(101)-oriented Hf5Fe4Cu surface [P4/mmm], film thickness 12.1 Å
functional: r²SCAN
average distance from each atom to its closest neighbor: 2.606 Å
z_max − z_min of the slab's atomic positions: 11.16 Å
shortest interatomic distance: 2.449 Å

(311)-oriented L12 Ni3Si surface, film thickness 7.3 Å
functional: DFT-LDA
work function φ: 5.0 eV

full-Heusler MnCo2Si, point defect Al_Co, site fraction 1/16
functional: r²SCAN
length of lattice vector a: 5.613 Å
mean distance between the dopant and its 8 nearest neighbours: 2.497 Å
relative change in volume per atom: 1.581 %

Ge2Si3 [I-4m2], point defect Va_Si (q = 0) (site 2 of 3), cell size N_atoms = 30
functional: GFN1-xTB (tight binding)
calculated electronic gap between occupied and empty levels: 0.000 eV

Na2CdSnO4 [P2/m], neutral Na-on-Sn antisite, 32-atom cell
functional: r²SCAN+D3(BJ)
M_tot per cell: 3 μB
largest local magnetic moment (spin contribution): 0.469 μB

ScRhPtZn [F-43m]
functional: r²SCAN
length of lattice vector a: 6.250 Å

(110)-oriented Ti2WCu surface [P4/mmm], film thickness 6.7 Å
functional: GGA-PBEsol
work function φ: 4.5 eV

rock salt YN, point defect Ru_Y, 25% Ru doping
functional: optB88-vdW+SOC
M_tot per cell: 0.986 μB
largest local magnetic moment (spin contribution): 0.666 μB
maximum magnitude of the site-projected orbital moment: 0.014 μB

TiTaNbIr [F-43m]
functional: r²SCAN-L
density of states within about 0.4 eV of the Fermi energy: 0.826 states/eV per atom

Rh2NiAl [Fm-3m], (110) surface, 8.3 Å film
functional: PET-OMat-S (machine-learned potential)
surface energy per unit area: 1.9 J m⁻²

(010)-oriented Hf2CoSn surface [P21/m], film thickness 3.6 Å
functional: r²SCAN
surface energy per unit area: 1.7 J m⁻²

SnF3 [Fm-3m], (001) surface, 4.3 Å film
functional: GGA-PBEsol
ionisation energy: 8.1 eV

Na3LaCl6 [R-3]
functional: r²SCAN+D3(BJ)-ATM
calculated largest Eg near the Fermi energy: 5.197 eV
calculated electronic gap between occupied and empty levels: 5.197 eV

Cd3HgZnS5 [P1], neutral Cd vacancy (site 3 of 3), 30-atom cell
functional: DFT-LDA
calculated largest Eg near the Fermi energy: 0.772 eV
calculated electronic gap between occupied and empty levels: 0.000 eV

HoMn2Si2 [I4/mmm]
functional: HSE12
density of states within about 0.4 eV of the Fermi energy: 0.223 states/eV per atom
spin polarization ratio near the Fermi energy: -25.84 %
largest local magnetic moment (spin contribution): 4.038 μB

Cd2Zn2Se3Te [Pm], point defect Tl_Cd (next to 4 Se), 12.5% Tl doping
functional: DFT-LDA
calculated largest Eg near the Fermi energy: 0.306 eV
calculated electronic gap between occupied and empty levels: 0.000 eV